DFT results

[r2SCAN meta-GGA] La₂WN₃ (Immm): N(EF) = 0.38 per eV per atom
[r2SCAN meta-GGA] Pt₁₃Cu₃ (Amm2): N(EF) = 1.25 per eV per atom
[r2SCAN meta-GGA] Heusler ScNi2Sn (Fm-3m): N(EF) = 0.57 per eV per atom
[r2SCAN meta-GGA] MnCu₅Ga₂ (P4/mmm): N(EF) = 0.24 per eV per atom
[r2SCAN meta-GGA] La₂AgSi (P2₁/m): N(EF) = 0.60 per eV per atom
[r2SCAN meta-GGA] Pd₇Sn (Fm3̄m): N(EF) = 1.02 per eV per atom
[r2SCAN meta-GGA] Y₁₂Pd₆In (Im3̄): N(EF) = 0.81 per eV per atom
[r2SCAN meta-GGA] CaHf2Zr3N6 (C2/m): N(EF) = 0.21 per eV per atom
[r2SCAN meta-GGA] NbFeIrGa (F4̄3m): N(EF) = 0.32 per eV per atom
[r2SCAN meta-GGA] SrAu6Si2 (P4/mmm): N(EF) = 0.26 per eV per atom
[r²SCAN+rVV10] LiEuSb (Pnma): N(EF) = 0.15 per eV per atom
[r2SCAN meta-GGA] La₂MgAl (Imm2): N(EF) = 0.92 per eV per atom
[r2SCAN meta-GGA] MnAs₄ (C2/m): N(EF) = 0.40 per eV per atom
[r2SCAN meta-GGA] Y₃Au₂Ga₃ (Cmcm): N(EF) = 0.42 per eV per atom
[r2SCAN meta-GGA] Hf₄MnGa₃ (Pmm2): N(EF) = 0.59 per eV per atom
[r2SCAN meta-GGA] BaPt₆Al₁₂ (R3̄m): N(EF) = 0.18 per eV per atom
[r2SCAN meta-GGA] YNiC2 (Amm2): N(EF) = 0.27 per eV per atom
[r2SCAN meta-GGA] MoSb₂Se (P2₁/c): N(EF) = 0.22 per eV per atom
[r2SCAN meta-GGA] Ca2Pd3CuAl4 (P-4m2): N(EF) = 0.46 per eV per atom
[r2SCAN meta-GGA] Y₂Ru₂Al (Immm): N(EF) = 0.68 per eV per atom
[r2SCAN meta-GGA] Hf₆NbIr₅ (Cmmm): N(EF) = 0.50 per eV per atom
[r2SCAN meta-GGA] Sc₆MnIn₂ (P6̄2m): N(EF) = 0.71 per eV per atom
[r2SCAN meta-GGA] Sc2Cu (Pnma): N(EF) = 0.64 per eV per atom
[r2SCAN meta-GGA] Sc2MnSi (Amm2): N(EF) = 0.61 per eV per atom
[r²SCAN+U] SrCoO₃ (R3̄m): N(EF) = 0.24 per eV per atom
[r2SCAN meta-GGA] Rh₅AgGa₄ (P4/mmm): N(EF) = 0.27 per eV per atom
[r2SCAN meta-GGA] CaMg₃Ga (P2₁/m): N(EF) = 0.43 per eV per atom
[r2SCAN meta-GGA] La₂Pt₄InSb₃ (P4̄m2): N(EF) = 0.36 per eV per atom
[r²SCAN+rVV10] InGaTe (P3m1): N(EF) = 0.29 per eV per atom
[r2SCAN meta-GGA] NiPt₆Cu₅ (P2/m): N(EF) = 0.66 per eV per atom
[r2SCAN meta-GGA] YAu₂Sn₂ (P2₁/m): N(EF) = 0.28 per eV per atom
[r²SCAN+rVV10] Sr₂BiAs₂ (P4/mbm): N(EF) = 0.54 per eV per atom